Nb2Cu in No. 129, (001) face, 9.0 Å thin film
functional: vdW-DF-cx
remark: doubtful: it includes the strain energy of another functional's geometry
surface energy: 3.4 J/m²

Hf4NiSi in No. 124, neutral vacancy on the Hf sublattice, 24-atom supercell
functional: HISS
density of states within about 0.4 eV of the Fermi level: 0.641 states/eV per atom